First-principles data

We ran r2SCAN on neutral Mg on the Cr site in cubic MgCr2O4 (magnesium chromite) [Fd-3m, cubic] (28-atom cell, from the pure elements) (remark: not the ground state) and found that its formation energy is -0.34 eV. When a neutral Cu vacancy in WMoCuAl5 [Cmmm] (under +1.5% of biaxial strain in the (110) plane (on the ordered crystal's own axes), 32-atom cell, from the pure elements) is calculated with rev-vdW-DF2 (remark: doubtful: it includes the strain energy of another functional's geometry), the formation energy is 1.48 eV.